| formula | symmetry | case | method | remark | result |
|---|---|---|---|---|---|
| ZrAgGa₂ | P4/mmm, #123 | at 6 GPa | PET-OMAD-S (machine-learned potential) | without LO-TO splitting | ω_max(Γ) 238 cm^-1 |
| CaSrNF | R3m, #160 | - | PBEsol | without LO-TO splitting | ω_max(Γ) 474 cm^-1 |
| VAu | P4/mmm, #123 | - | mBEEF | - | N(E) within ~0.4 eV of EF 1.089 states/eV per atom |
| Zn3Ga3Te2SeI3 | P31m | - | ωB97X | - | calculated electronic band gap 6.01 eV |
| CsHf2N3 | P-3m1 | - | PBEsol on HSE06 bands+SOC | - | direction-averaged μe at room temperature 148.5 cm² V⁻¹ s⁻¹; μe in the basal plane at room temperature 183.7 cm² V⁻¹ s⁻¹; μn (∥ c, T = 300 K) 78.03 cm² V⁻¹ s⁻¹ |
| Sr2ScSbO6 | C2/m | - | PBEsol | - | min. optical phonon freq. at Γ (imag. as negative) 63.45 cm^-1; average electronic part of the relative permittivity 4.256; static refractive index n(0) averaged over directions 2.063 |
| antifluorite Mg2Ge | Fm-3m | - | r2SCAN-L | - | atomic volume 21.2 A^3/atom |
| ordered Ta₀.₅Nb₀.₅Mo₃ | P4/mmm, #123 | - | WC+SOC | - | N(E) within ~0.2 eV of EF 0.493 states/eV per atom |
| MgTiIrZn | F4̄3m, #216 | - | optPBE-vdW | - | N(E) within ~0.2 eV of EF 0.791 states/eV per atom; Fermi-surface average of vF 3.112 10⁵ m/s |
| NbGaBr6 | R-3 | - | PBEsol | - | average electron effective mass 0.31 m0 |
| Li3BrICl | Cc | +0.75% biaxial strain in the (100) plane | r²SCAN | - | strain energy 0.348 meV atom⁻¹; half-trace of the in-plane stress tensor (compression negative) 0.284 GPa |
| K₂AgLiTeSe | I2₁2₁2₁, #24 | - | LDA | - | atomic volume 25.7 A^3/atom |
| YTiNi₄Ga₂ | P6̄m2, #187 | on the lattice of YScNi4Ga2 | HISS+SOC | - | N(E) within ~0.2 eV of EF 0.589 states/eV per atom |
| InGeTe₃ | R3̄, #148 | - | PET-OMAD-S+D3(BJ) (machine-learned potential) | - | atomic volume 28.2 A^3/atom |
| CoSnF₆ | R3̄, #148 | - | SCAN+rVV10 | - | calculated electronic band gap 0.00 eV |
| FrNS3 | R3m | - | r2SCAN+SOC | doubtful: it includes the strain energy of another functional's geometry | ΔHf -0.06 eV/atom |